DFT-PBEsol predicts that the band of the P-H stretch of PH2 bonded to Si (2 modes per cell) at the reacting site after the step PH3(g) → PH2* + H* (at the two atoms of one dimer (bare Si and bare Si)) on clean Si(001)-2×1 (2.4 nm² cell) (remark: not checked against measurements; the product may have lower forms) has an infrared intensity per cell for polarization perpendicular to the surface of 2.2 km/mol. r2SCAN+rVV10 predicts that the band of the O-H stretch of OH bonded to Si (3 modes per cell) on α-cristobalite SiO2(101) with a trimethylsiloxy grafting density of 2.4 nm⁻² and 2.4 OH groups per nm² (1.6 nm² cell) (remark: not checked against measurements; one of several forms of this termination) has an infrared intensity per cell for polarization perpendicular to the surface of 18 km/mol. rev-vdW-DF2 gives the band of the symmetric N-C stretch of CH3 bonded to N (mixed with the rock of CH3 bonded to N; 2 modes per cell) at the reacting site after the step N-H* + SiMe2(NMe2)2 → N-SiMe(NMe2)2* + CH4 on β-Si3N4(0001) with 6.0 NH2 and 6.0 NH per nm² (1.5 nm² cell) (remark: not checked against measurements; the product may have lower forms) an infrared intensity per cell for polarization perpendicular to the surface of 39 km/mol.